Computed values

[HSE06 ΔSCF on r2SCAN+rVV10 geometries] α-cristobalite SiO2 (101) with silanol number αOH = 4.9 nm⁻² (single silanols), O atom (in a molecule with no bond to the surface; bonded to P; accepting 2 H bonds from O) of intact adsorbed BuPO3H2, surface concentration Γ = 0.61 nm⁻² (remark: its lab check passed, but had no case like this): O 1s XPS peak position on a binding-energy scale zeroed at the adsorbate-free surface's vacuum level and calibrated with one measured line = 536.88 eV, EB(O 1s) − EB(substrate O 1s) = -1.07 eV
[PBEsol ΔSCF on r2SCAN+rVV10 geometries] hydroxylated monoclinic HfO2(-111) surface (2.3 terminal OH/nm², 2.3 bridging OH/nm²), surface O atom (bonded to Hf, and to Hf of the adsorbate; level with the adsorbate-free surface's top heavy atom) beside the adsorbed product of the step (O)2Hf(NEtMe)2* + H2O → (O)2Hf(NEtMe)(OH)* + HNEtMe (earlier: Hf(NEtMe)4 binds at O-H and loses NEtMe as HNEtMe, then the grafted group loses NEtMe as HNEtMe to another O-H), surface concentration Γ = 0.76 nm⁻² (remark: its lab check passed, but had no case like this; the product may have lower forms): O 1s XPS peak position on a binding-energy scale zeroed at the adsorbate-free surface's vacuum level and calibrated with one measured line = 534.76 eV, EB(O 1s) − EB(substrate O 1s) = -0.59 eV